{"formula": "gas-phase reaction Mo(MeCp)(CO)2(NO) + Si(NH2)4 → Mo(NHSi(NH2)3)(CO)2(NO) + MeCpH", "case": "second reactant: a molecular model of an amino group; surface modeled: silicon nitride; MeCpH: 1-methylcyclopentadiene", "xc": "ωB97X-D3(BJ)", "Mo-C distance (reacting bond in the first reactant) [Å]": 2.33, "Mo-C Mayer bond order (reacting bond in the first reactant)": 1.75, "Hirshfeld charge on the Mo in the first reactant [e]": 0.35, "H-N distance (reacting bond in the second reactant) [Å]": 1.01, "H-N Mayer bond order (reacting bond in the second reactant)": 0.95}
{"formula": "reactant complex of the gas-phase protolysis MoCp2Cl2 + HI → MoCpCl2I + CpH", "case": "S = 0", "xc": "ωB97X-D3(BJ)", "Mo-C distance (bond that the reaction breaks) [Å]": 2.25, "Mo-C Mayer bond order (bond that the reaction breaks)": 2.57, "H-I distance (bond that the reaction breaks) [Å]": 1.66, "H-I Mayer bond order (bond that the reaction breaks)": 0.84, "Mo-I distance (bond that the reaction forms) [Å]": 4.54, "Mo-I Mayer bond order (bond that the reaction forms)": 0.02}
{"formula": "gas-phase protolysis MoHCp(CO)3 + CH3OH → MoH(CH3O)(CO)3 + CpH", "xc": "ωB97X-D3(BJ)", "Mo-C distance (reacting bond in the first reactant) [Å]": 2.31, "Mo-C Mayer bond order (reacting bond in the first reactant)": 1.96, "Hirshfeld charge on the Mo in the first reactant [e]": 0.30, "H-O distance (reacting bond in the second reactant) [Å]": 0.96, "H-O Mayer bond order (reacting bond in the second reactant)": 0.98}
{"formula": "gas-phase silylation MoCp2Cl2 + SiH4 → Mo(SiH3)CpCl2 + CpH", "xc": "ωB97X-D3(BJ)", "Mo-C distance (reacting bond in the first reactant) [Å]": 2.22, "Mo-C Mayer bond order (reacting bond in the first reactant)": 2.61, "Hirshfeld charge on the Mo in the first reactant [e]": 0.50, "H-Si distance (reacting bond in the second reactant) [Å]": 1.48, "H-Si Mayer bond order (reacting bond in the second reactant)": 0.96}
{"formula": "vapor-phase conversion of MoO(CH3)Cl3 and Al(CH3)3 into MoO(CH3)2Cl2 and Al(CH3)2Cl by exchange of ligands", "xc": "ωB97X-D3(BJ)", "Mo-C distance (new bond in the first product) [Å]": 2.16, "Mo-C Mayer bond order (new bond in the first product)": 1.05, "Hirshfeld charge on the Mo in the first product [e]": 0.80, "Al-Cl distance (new bond in the second product) [Å]": 2.11, "Al-Cl Mayer bond order (new bond in the second product)": 1.14, "Hirshfeld charge on the Al in the second product [e]": 0.58}
{"formula": "Ru", "sg": "P63/mmc", "case": "Mo-C pair (Mo on Ru's site and interstitial C), 96-site supercell", "xc": "r²SCAN", "Mo-C distance (in the most stable configuration found) [Å]": 2.06}